Compound, System, Method, Remark, Result
Pca2₁ HfO₂ with an uncompensated oxygen-vacancy concentration of 3.12% of the O sublattice, "Hf₃₂O₆₂ supercell, -2% biaxial strain in the (001) film plane", DFT-PBEsol, not checked against measurements, "mean static dielectric constant at fixed strain 21.2; εzz^S (static, z along the film normal) 21.7; mean electronic dielectric constant 5.54; static k value along the long a-axis at fixed strain 19.0; static dielectric tensor component ε22 at constant strain 22.8; εc at fixed strain (static, polar axis) 21.7"
monoclinic (P21/c) HfO2 with In on 6.25% of the cation sites and Ta on 6.25% of the cation sites, "stress-free, one quasi-random Hf28In2Ta2O64 cell", hybrid DFT (HSE06), -, mean static dielectric constant at fixed strain 17.6; lowest principal static dielectric constant at constant strain 14.7; intermediate principal static dielectric constant at constant strain 18.2; largest principal static εr at constant strain 19.9
"Hf₀.₅Zr₀.₅O₂:La (Pca2₁, 12.5% cation-site substitution, 3.12% of O sites vacant for charge balance)", "(001) film, 0% epitaxial strain, one Hf₁₄Zr₁₄La₄O₆₂ SQS supercell", r²SCAN+rVV10, not checked against measurements, "mean static dielectric constant at fixed strain 26.8; εzz^S (static, z along the film normal) 30.9; mean electronic dielectric constant 4.80; static k value along the long a-axis at fixed strain 23.7; static dielectric tensor component ε22 at constant strain 25.8; εc at fixed strain (static, polar axis) 30.9"
perovskite-phase SrTiO₃ with Ba occupying 4 of the Sr sites in 8 formula units, "one quasi-random cell, (001) film at -3% biaxial strain, space group P42mc, pseudocubic axes a ≤ b, single domain at 0 K and fixed strain", DFT (LDA), "the same calculation in r2SCAN+rVV10 missed its lab check; for one orientation of the dopants; the cell is polar, so this may be a frozen ferroelectric's response; omits the quantum motion that keeps real SrTiO3 non-polar", average static dielectric constant 46.2; static εr perpendicular to the film surface 26.6; static εr (E ∥ a) 56.0; static εr along b 56.0; static dielectric constant along c 26.6
rock-salt MgO with 2 Be for Mg in 16 formula units, "one quasi-random cell, (111) film at -1% biaxial strain, space group P1, pseudocubic axes a ≤ b ≤ c, single domain at 0 K and fixed strain", DFT-PBEsol, "the same calculation in r2SCAN+rVV10 missed its lab check; r2SCAN+rVV10 misses the rise in permittivity seen in real (Be,Mg)O films", average static dielectric constant 10.2; static εr perpendicular to the film surface 9.90; static εr (E ∥ a) 9.91; static εr along b 9.97; static dielectric constant along c 10.7
"lanthanum and niobium co-doped HfO₂, monoclinic P21/c polymorph, 12.5% and 12.5% of cation sites respectively", "fully relaxed, single Hf₂₄La₄Nb₄O₆₄ SQS", DFT-PBEsol, -, mean static dielectric constant at fixed strain 22.0; lowest principal static dielectric constant at constant strain 17.5; intermediate principal static dielectric constant at constant strain 22.8; largest principal static εr at constant strain 25.8
"Yb-doped, O-deficient tetragonal Hf₀.₅Zr₀.₅O₂ (P42/nmc) with Yb on 6.25% of cation sites and compensating vacancies on 1.56% of O sites", "fully relaxed, single Hf₁₅Zr₁₅Yb₂O₆₃ SQS", DFT-PBEsol, the same calculation in r2SCAN+rVV10 missed its lab check, mean static dielectric constant at fixed strain 49.3; lowest principal static dielectric constant at constant strain 21.7; intermediate principal static dielectric constant at constant strain 57.7; largest principal static εr at constant strain 68.6
"HfO₂:Ca (Pca2₁, 6.25% cation-site substitution, 3.12% of O sites vacant for charge balance)", "(001) film, 0% epitaxial strain, one Hf₃₀Ca₂O₆₂ SQS supercell", DFT (LDA), not checked against measurements, "mean static dielectric constant at fixed strain 20.8; εzz^S (static, z along the film normal) 21.7; mean electronic dielectric constant 5.02; static k value along the long a-axis at fixed strain 18.8; static dielectric tensor component ε22 at constant strain 21.9; εc at fixed strain (static, polar axis) 21.7"
"ZrO₂:Be (Pca2₁, 6.25% cation-site substitution, 3.12% of O sites vacant for charge balance)", "fully relaxed, single Zr₃₀Be₂O₆₂ SQS", DFT-PBEsol, -, "mean static dielectric constant at fixed strain 24.4; static k value along the long a-axis at fixed strain 21.4; static dielectric tensor component ε22 at constant strain 26.0; εc at fixed strain (static, polar axis) 25.7"
a (001) superlattice of anatase TiO2 and ZrO2, "3 and 1 cation planes in turn, stress-free, space group P21, the ideal anatase cell's axes a ≤ b, single domain at 0 K and fixed strain", DFT (LDA), "the same calculation in r2SCAN+rVV10 missed its lab check; the cell is polar, so this may be a frozen ferroelectric's response", average static dielectric constant 83.5; static εr normal to the layers 23.2; static εr (E ∥ a) 114; static εr along b 114; static dielectric constant along c 23.2
Hf₀.₅Zr₀.₅O₂ in space group Pca2₁ (No. 29), "(101) film, +1% epitaxial strain, one Hf₁₆Zr₁₆O₆₄ SQS supercell", DFT-PBEsol, not checked against measurements, "mean static dielectric constant at fixed strain 25.3; εzz^S (static, z along the film normal) 23.2; mean electronic dielectric constant 5.33; static k value along the long a-axis at fixed strain 21.7; static dielectric tensor component ε22 at constant strain 28.6; εc at fixed strain (static, polar axis) 25.5"
"Dy-doped, O-deficient tetragonal ZrO₂ (P42/nmc) with Dy on 12.5% of cation sites and compensating vacancies on 3.12% of O sites", "fully relaxed, single Zr₂₈Dy₄O₆₂ SQS", DFT-PBEsol, the same calculation in r2SCAN+rVV10 missed its lab check, mean static dielectric constant at fixed strain 38.4; lowest principal static dielectric constant at constant strain 30.4; intermediate principal static dielectric constant at constant strain 38.1; largest principal static εr at constant strain 46.9